## Ba₃Ti₂ZrO₉ in No. 65, ε_biax = -0.8% in the (001) plane
GGA-PBE results
mean electron effective mass: 0.67 electron masses